Computed values

formula, symmetry, system, functional, result
Hf₃ZrO, #12, -, r2SCAN meta-GGA, total magnetic moment per atom 0.00 μB per atom
Na2CoP2O7, P-421m, -, r2SCAN+U, compression modulus 56 GPa
MgVSi₂O₆, #15, -, r2SCAN meta-GGA, cell volume per atom 11.0 Å³ per atom
HfTi₂Ge, #86, -, r2SCAN meta-GGA, total magnetic moment per atom 0.00 μB per atom
CuAu-I In₀.₅Al₀.₅As (001), -, -, r2SCAN+rVV10, surface energy σ 1.02 J/m^2
Mn₃RhN antiperovskite, -, -, r2SCAN meta-GGA, heat of formation -0.51 eV atom⁻¹
YPdAg2, I4/mmm, -, r2SCAN meta-GGA, total magnetic moment per atom 0.00 μB per atom
beryllium telluride, #216, -, r2SCAN+rVV10, hydrogenic donor ionization energy E_D 91.3 meV; hydrogenic donor radius 9.4 Å; ε_static (point-charge screening) 8.2
BaRuGa3, Pm-3m, -, GGA-PBEsol, density ρ 6.73 g/cc; energy above the convex hull of competing phases -39 meV/atom; DOS at the Fermi level 0.55 per eV per atom
ZrTi4N6, Cmcm, -, r2SCAN meta-GGA, elongation of the Wulff shape 1.08; Wulff shape flatness 1.01; relative area of the most exposed facet family in the Wulff construction 35 %; Wulff-averaged surface energy 1.73 J/m^2; ΔE_f (5 nm particle) -1.683 eV atom⁻¹
NbSi, #71, -, r2SCAN meta-GGA, lowest energy change on exchanging the positions of two dissimilar atoms 4.18 eV
zirconium diselenide, #164, zinc interstitial, "the study of a defect (r2SCAN+rVV10, against HSE06's band edges)", E_f(defect) at E_F = (E_V + E_C)/2 for the most favorable chemical potentials -0.42 eV; midgap interstitial formation energy E_form relative to the elemental phase -0.67 eV